Calculated properties

DFT (PBEsol) predicts that polar orthorhombic (Pca21) HfO2 with Si on 6.25% of the cation sites (clamped to the polar phase's (111) plane at -2% biaxial strain, in its own lowest orientation, one quasi-random Hf30Si2O64 cell) (remark: not checked against measurements) has a shortest lattice parameter of the pseudocubic cell of 4.953 angstrom, a second-longest pseudocubic lattice parameter of 4.981 angstrom and a longest pseudocubic lattice constant of 5.242 angstrom.
optB88-vdW//rev-vdW-DF2 predicts that the reaction Ti(CH3)2Cp2* + H* → Ti(CH3)Cp2* + CH4* on Al-terminated Al3Ti(110) (remark: the same calculation in rev-vdW-DF2 missed its lab check) has an E$_{a}$ relative to separately adsorbed reactants of 1.38 eV.
HSE06 hybrid DFT predicts that Li$_\text{i}$ in hexagonal GaN (defect charge of +1) has an on-site force constant of Li along the softest direction of 5.8 eV/Å², a Li self-force constant in the principal direction of intermediate stiffness of 8.8 eV/Å² and an on-site force constant of Li along the stiffest direction of 8.8 eV/Å².
transition-state theory on optB88-vdW//r²SCAN+rVV10 gives the reaction RuO4 → RuO3* + O* at a full inhibitor layer of 2,2,6,6-tetramethyl-3,5-heptanedione (enol) (bound by Hthd → C11H19O2* + ½ H2; 1.9 per nm²) on pristine Ru(0001) (supercell area 1.57 nm², p$_{gas}$ = 10 Pa) (remark: not checked against measurements; from a constrained structure, not a true saddle; other bonds change too; the adsorbed precursor is ionized, so this holds only at about one per cell; the inhibitors move aside, over an unknown barrier; the top may be a constrained point on the way into the layer; with estimated vibrations) a log10(net TOF / s⁻¹) at 150 °C, without competing reactions of 4.3, a log10(net TOF / s⁻¹) at 250 °C, without competing reactions of 4.3 and a log10(net TOF / s⁻¹) at 350 °C, without competing reactions of 4.2.